| Formula | Space group | Functional | Atomic volume [Å³ per atom] |
|---|---|---|---|
| rhombohedral VSn2Se6 | No. 148 | r²SCAN+D3(BJ) | 24 |
| tetragonal PuIn | No. 123 | LDA | 23 |
| rhombohedral CaYPS | No. 160 | HSE06 | 23 |
| cubic RhAsSe | No. 198 | r²SCAN | 18 |